First-principles data

ZnBeTe2 [#115], temperature: 300, mass of: Zn, mass: 9.0 | Boltzmann equation in r²SCAN+rVV10, with Zn's mass set to 9 | wave-like tunneling fraction of the lattice thermal conductivity at 300 K from the Boltzmann transport equation in r2SCAN with the mass of one element altered 0.15 % | four-phonon contribution to the total scattering rate of heat-carrying phonons at 300 K with one element's mass modified (BTE, r2SCAN) 10.7 % | phonon mean free path at 50% cumulative lattice thermal conductivity at 300 K (BTE, r2SCAN, one element's mass changed) 123.0 nm | κL along a at 300 K (BTE, r2SCAN, one element's mass modified) 38.33 W/m·K | b-axis lattice thermal conductivity at 300 K (BTE, r2SCAN) with the atomic mass of one element changed 38.33 W/m·K | κph ∥ c (300 K, phonon BTE, DFT-r2SCAN, modified mass for one element) 34.06 W/m·K
MgBe3Te4 [#121], temperature: 300, mass of: Mg, mass: 9.0 | Boltzmann equation in r²SCAN, with Mg's mass set to 9 | wave-like tunneling fraction of the lattice thermal conductivity at 300 K from the Boltzmann transport equation in r2SCAN with the mass of one element altered 0.70 % | four-phonon contribution to the total scattering rate of heat-carrying phonons at 300 K with one element's mass modified (BTE, r2SCAN) 7.3 % | phonon mean free path at 50% cumulative lattice thermal conductivity at 300 K (BTE, r2SCAN, one element's mass changed) 111.3 nm | κL along a at 300 K (BTE, r2SCAN, one element's mass modified) 19.64 W/m·K | b-axis lattice thermal conductivity at 300 K (BTE, r2SCAN) with the atomic mass of one element changed 19.64 W/m·K | κph ∥ c (300 K, phonon BTE, DFT-r2SCAN, modified mass for one element) 18.07 W/m·K